Simulation summary

[transition-state theory on optB88-vdW//r2SCAN+rVV10 (no better than guessing on published processes)] clean TiN(100) vs. amorphous Si3N4 (4.3 NH2/nm², 4.3 NH/nm²), initial uptake of tricarbonyl(trimethylenemethane)ruthenium after the inhibitor hexafluoroacetylacetone (enol) (100 Pa; a full layer wherever it stays), precursor gas at 10 Pa (remark: r2SCAN+rVV10 missed its lab check on sticking probabilities; first steps on ideal surfaces, not a film's selectivity; one patch of a glass that a learned potential made; the slab has a lower form; this approach missed its lab check on selectivity; uptake on Si3N4 may be too low; uptake on TiN(100) may be too low): log10 of the uptake rate on TiN(100) over that on Si3N4 (150 °C) = -24.9, log10 of the uptake rate on TiN(100) over that on Si3N4 (250 °C) = -20.6, log10 of the uptake rate on TiN(100) over that on Si3N4 (350 °C) = -17.6